Calculated properties

formula & space group & method & energy of formation [eV per atom] & measured \\
\hline
Sr$_2$CdIrO$_6$ & No. 12 & r²SCAN & -1.92 & - \\
CaPtP & No. 109 & r²SCAN & -1.27 & - \\
Rb$_3$Al$_2$Bi$_3$ & No. 63 & r2SCAN+rVV10 & -0.39 & - \\
TaPd$_6$Ga & No. 123 & r²SCAN & -0.52 & - \\
Ni3C & R-3c & r²SCAN & 0.08 & Ni3C (hexagonal, R-3c): formation enthalpy = 36 kJ/mol (298 K) \\
RbNaMgO$_2$ & No. 15 & r²SCAN & -1.93 & - \\
LaScIn$_2$ & No. 123 & r²SCAN & -0.58 & - \\
Mg4ZnGa3 & P4/mmm & r²SCAN & -0.10 & - \\
La$_2$ScSi$_2$ & No. 127 & r²SCAN & -0.75 & - \\
BaSr2Al6 & P6/mmm & r²SCAN & -0.26 & - \\
Au$_4$GaSn$_2$Sb & No. 10 & r²SCAN & -0.07 & - \\
K$_2$BaNpS$_4$ & No. 10 & r2SCAN+rVV10 & -1.88 & - \\